{"compound": "Ca2IrCuN", "space_group": "P4/mmm", "system": "neutral missing Cu atom, simulation box of 30 atoms", "method": "r²SCAN+SOC", "density of states N(E) averaged over approximately EF ± 0.4 eV [states/eV per atom]": 0.366}
{"compound": "ZrNiCuAl", "space_group": "F-43m", "system": "Pb substitutional on Al, 1 out of 8", "method": "r²SCAN+rVV10+SOC", "density of states N(E) averaged over approximately EF ± 0.4 eV [states/eV per atom]": 0.389}
{"compound": "Mg6CoNiO8", "space_group": "P4/mmm", "system": "neutral missing Mg atom (site 3 of 3), simulation box of 32 atoms", "method": "PBEsol", "remark": "doubtful: the moment doesn't fit the electron count, so bands are partly filled on this k-mesh", "density of states N(E) averaged over approximately EF ± 0.4 eV [states/eV per atom]": 0.346, "degree of spin polarisation around EF [%]": -42.58, "total spin moment ms of the cell [μ_B]": 2.827, "maximum site-projected spin moment [μ_B]": 1.350}
{"compound": "Hf3C", "space_group": "P6322", "method": "SCAN", "density of states N(E) averaged over approximately EF ± 0.4 eV [states/eV per atom]": 0.813}
{"compound": "CeMnSi", "space_group": "P4/nmm", "system": "neutral missing Mn atom, simulation box of 24 atoms", "method": "HSE12s", "density of states N(E) averaged over approximately EF ± 0.4 eV [states/eV per atom]": 0.753}
{"compound": "ZrMnGa5", "space_group": "P4/mmm", "system": "Al substituting for Ga (12-fold site), 1 in 20", "method": "HSEsol", "density of states N(E) averaged over approximately EF ± 0.4 eV [states/eV per atom]": 0.313, "degree of spin polarisation around EF [%]": -8.61, "total spin moment ms of the cell [μ_B]": 10.45, "maximum site-projected spin moment [μ_B]": 3.062}
{"compound": "Sr2Pd3InSn4", "space_group": "P-4m2", "system": "neutral Pd-on-Sn antisite (site 3 of 3), 30-atom cell", "method": "optB88-vdW", "density of states N(E) averaged over approximately EF ± 0.4 eV [states/eV per atom]": 0.474}
{"compound": "Cr2Co3Ni3", "space_group": "Pmmm", "system": "Ag substituting for Ni (next to 6 Co, 4 Cr and 2 Ni), 1 in 12", "method": "r²SCAN+rVV10", "density of states N(E) averaged over approximately EF ± 0.4 eV [states/eV per atom]": 1.192, "degree of spin polarisation around EF [%]": 23.28, "total spin moment ms of the cell [μ_B]": 41.25, "maximum site-projected spin moment [μ_B]": 2.564}
{"compound": "CaNiRuGe2", "space_group": "I-4m2", "system": "Cu substitutional on Ru, 1 out of 5", "method": "r2SCAN", "density of states N(E) averaged over approximately EF ± 0.4 eV [states/eV per atom]": 0.452}
{"compound": "CaNiGa6", "space_group": "P4/mmm", "system": "neutral missing Ga atom (9-fold site), simulation box of 32 atoms", "method": "SG4", "density of states N(E) averaged over approximately EF ± 0.4 eV [states/eV per atom]": 0.319}
{"compound": "Ta3Pd7Au2", "space_group": "I4/mmm", "system": "Nb substitutional on Ta (next to 12 Pd), 1 out of 6", "method": "PBEsol", "density of states N(E) averaged over approximately EF ± 0.4 eV [states/eV per atom]": 0.493}
{"compound": "PtNi4", "space_group": "I4/m", "system": "neutral interstitial H atom, simulation box of 30 atoms", "method": "PBEsol", "density of states N(E) averaged over approximately EF ± 0.4 eV [states/eV per atom]": 1.446, "degree of spin polarisation around EF [%]": -52.12, "total spin moment ms of the cell [μ_B]": 16.5, "maximum site-projected spin moment [μ_B]": 0.659}
{"compound": "Ba2Sr3InGa5", "space_group": "P-6m2", "method": "PBEsol", "density of states N(E) averaged over approximately EF ± 0.4 eV [states/eV per atom]": 0.584}
{"compound": "Pt4Ni4Ge5Si3", "space_group": "Cm", "method": "r2SCAN", "density of states N(E) averaged over approximately EF ± 0.4 eV [states/eV per atom]": 0.307}
{"compound": "Ca2NbNi3As4", "space_group": "C222", "system": "Pb substitutional on As (site 3 of 3), 1 out of 12", "method": "r2SCAN", "density of states N(E) averaged over approximately EF ± 0.4 eV [states/eV per atom]": 0.463}
{"compound": "Ta2AlC MAX phase", "space_group": "P63/mmc", "system": "Mn substituting for Al, 12.5% Mn", "method": "r2SCAN", "density of states N(E) averaged over approximately EF ± 0.4 eV [states/eV per atom]": 0.332, "degree of spin polarisation around EF [%]": -1.20, "total spin moment ms of the cell [μ_B]": 4.102, "maximum site-projected spin moment [μ_B]": 4.020}
{"compound": "MnAl", "space_group": "Pm-3m", "system": "Be substitutional on Mn, Be doping level: 12.5%", "method": "r2SCAN", "density of states N(E) averaged over approximately EF ± 0.4 eV [states/eV per atom]": 0.503, "degree of spin polarisation around EF [%]": -49.63, "total spin moment ms of the cell [μ_B]": 22.42, "maximum site-projected spin moment [μ_B]": 3.372}
{"compound": "TiV5Sn2", "space_group": "P-4m2", "method": "OFR2", "density of states N(E) averaged over approximately EF ± 0.4 eV [states/eV per atom]": 1.366}
{"compound": "SrIrO3", "space_group": "P63mc", "method": "LDA", "density of states N(E) averaged over approximately EF ± 0.4 eV [states/eV per atom]": 0.431}
{"compound": "Mg4YPt2", "space_group": "P42/mnm", "system": "neutral antisite Mg on the Y sublattice, simulation box of 28 atoms", "method": "r²SCAN+SOC", "density of states N(E) averaged over approximately EF ± 0.4 eV [states/eV per atom]": 0.435}
{"compound": "YbRhIn5", "space_group": "P4/mmm", "system": "Ta substitutional on Yb, 1 out of 4", "method": "optPBE-vdW", "remark": "doubtful", "density of states N(E) averaged over approximately EF ± 0.4 eV [states/eV per atom]": 0.372}
{"compound": "NiAs-type AlAs", "system": "Ga substitutional on Al, 1 out of 24", "method": "AM05", "density of states N(E) averaged over approximately EF ± 0.4 eV [states/eV per atom]": 0.243}
{"compound": "Hf3TaSe8", "system": "neutral missing Se atom (site 4 of 4) in a sheet, simulation box of 36 atoms", "method": "PBEsol", "density of states N(E) averaged over approximately EF ± 0.4 eV [states/eV per atom]": 0.306}
{"compound": "Sc3Cu2Al7", "space_group": "C2/m", "system": "Ge substitutional on Al (6-fold site), 1 out of 21", "method": "PBEsol", "density of states N(E) averaged over approximately EF ± 0.4 eV [states/eV per atom]": 0.400}
{"compound": "YSc3Cu4", "space_group": "P4/mmm", "system": "neutral Sc vacancy (site 3 of 3), 32-atom cell", "method": "r2SCAN", "density of states N(E) averaged over approximately EF ± 0.4 eV [states/eV per atom]": 0.754}
{"compound": "BaNi4O8", "space_group": "R-3m", "system": "Br substitutional on Ni (site 2 of 2), 1 out of 8", "method": "r2SCAN", "density of states N(E) averaged over approximately EF ± 0.4 eV [states/eV per atom]": 0.379, "degree of spin polarisation around EF [%]": 35.28, "total spin moment ms of the cell [μ_B]": 5.21, "maximum site-projected spin moment [μ_B]": 1.661}
{"compound": "Fe2CoPt3", "space_group": "P4/mmm", "system": "Ni substitutional on Fe (site 2 of 2), Ni doping level: 25%", "method": "LDA", "density of states N(E) averaged over approximately EF ± 0.4 eV [states/eV per atom]": 1.215, "degree of spin polarisation around EF [%]": -34.68, "total spin moment ms of the cell [μ_B]": 14.66, "maximum site-projected spin moment [μ_B]": 2.790}
{"compound": "Al5N4As", "space_group": "Cm", "system": "Si substitutional on Al (next to 4 N), 1 out of 15", "method": "HSE06", "density of states N(E) averaged over approximately EF ± 0.4 eV [states/eV per atom]": 0.055}
{"compound": "PdAu5InSb", "space_group": "Amm2", "method": "PBEsol", "density of states N(E) averaged over approximately EF ± 0.4 eV [states/eV per atom]": 0.327, "GH [GPa]": 19.68, "E_Hill [GPa]": 56.40, "frequency of the highest optical mode at Γ in the computed cell [cm-1]": 148.0, "alloy formation enthalpy from the P-6m2 parent compounds Pd6InSb and Au6InSb [meV atom⁻¹]": -13.73, "Hill-averaged Poisson ratio": 0.433}
{"compound": "Y5Te", "space_group": "P4/mmm", "system": "Br substituting for Te, 1 in 4", "method": "LDA", "density of states N(E) averaged over approximately EF ± 0.4 eV [states/eV per atom]": 1.392}
{"compound": "SrGaBi", "space_group": "Pnma", "system": "neutral antisite Ga on the Bi sublattice, simulation box of 24 atoms", "method": "MS1", "density of states N(E) averaged over approximately EF ± 0.4 eV [states/eV per atom]": 0.289}
{"compound": "TaWMo5", "space_group": "I4mm", "system": "neutral missing Mo atom (site 5 of 5), simulation box of 35 atoms", "method": "r²SCAN+SOC", "density of states N(E) averaged over approximately EF ± 0.4 eV [states/eV per atom]": 0.541}